DFT results

When an O_N-Mn_Ga pair in wurtzite gallium nitride (charge +1, spin 2, about Cs symmetry, nucleus: Mn with 3 N at 1.93 to 1.94 Å and 1 O at 2.15 Å, part of the defect and with the most spin) is calculated with r2SCAN on HSE06 geometries (remark: not checked against measurements), the CQ(⁵⁵Mn) is 63.4 MHz.